Simulation summary

Compound & Symmetry & System & Theory & Remark & Result & lab value \\
\hline
PtTe & P4$_{2}$/mmc & (101) facet, thickness t = 3.4 Å & optB88-vdW & doubtful: it includes the strain energy of another functional's geometry & surface energy γ 0.80 J/m2 & - \\
Al$_{5}$AsGaP$_{5}$ & P1 & - & PBEsol & - & V/N 20.8 Å^3/atom & - \\
Pd$_{2}$SnY & P6$_{3}$/mmc & (10$\bar{1}$0) facet, thickness t = 3.9 Å & HISS & - & electron work function 3.50 eV & - \\
A15 IrTi$_{3}$ & - & Zr dopant on an Ir site, 1 in every 8 substituted & r2SCAN & - & ΔE$_{sub}$ 3.45 eV & - \\
strontium pyroniobate (Sr$_{2}$Nb$_{2}$O$_{7}$) & C2/m & (110) facet, thickness t = 5.6 Å & HSE03 & - & computed E$_{g}$^dir 5.196 eV & bulk Sr2Nb2O7 (layered perovskite, Cmc21): band gap 3.9 eV \\
Bi$_{2}$ClISe$_{2}$ & P3m1 & Ge dopant on a Bi site (6-fold site), 1 in every 8 substituted & HSE06+D3(BJ) & doubtful & computed largest energy gap near the Fermi level 0.741 eV & - \\
NiSn2 & Pnma & (010) surface, 6.0 Å film & LDA & doubtful: it includes the strain energy of another functional's geometry & surface energy γ 0.87 J/m2 & - \\
IrCo4 & I4/m & - & r2SCAN & - & length of lattice vector a 5.716 Å; lattice constant c 3.615 Å; crystal density 12.03 g/cm^3; mean nearest-neighbour (NN) spacing 2.513 Å; shortest interatomic distance 2.504 Å & - \\
AlCaGa$_{2}$ & Pnma & (001) facet, thickness t = 5.6 Å & HSE06 & doubtful: it includes the strain energy of another functional's geometry & surface energy γ 0.90 J/m2 & - \\
AgGa$_{7}$ & Fm$\bar{3}$m & neutral H at an interstitial site, supercell size: 32 atoms & PBEsol & - & largest displacement of a host atom 0.174 Å & - \\
Co$_{5}$Ir & P$\bar{6}$2m & (10$\bar{1}$0) facet, thickness t = 15.1 Å & PBEsol & - & electron work function 4.55 eV & - \\
Nb$_{2}$O$_{6}$Y & C2/m & (010) facet, thickness t = 3.8 Å & HSE06 & - & electron work function 3.70 eV & - \\